2H-SnS2 in P-3m1 / PBE+D3(BJ) / heat of formation: -0.5 eV per atom; vs measured: formation enthalpy = -36.7 kcal/mol (berndtite)
cubic CsSnI3 in Pm-3m, -2.4% biaxial strain in the (111) plane / DFT-PBE (remark: doubtful) / strain energy Es: 3.506 meV atom⁻¹
Hg2In in I4/mmm / DFT-PBEsol / cell parameter a: 3.683 Å / cell parameter along the c axis: 10.72 Å / density ρ: 11.79 g/cm^3 / mean NN distance: 3.149 Å
SiGe3O8 in C2 / DFT-PBE / orientationally averaged effective hole mass (harmonic average): 2.940 mₑ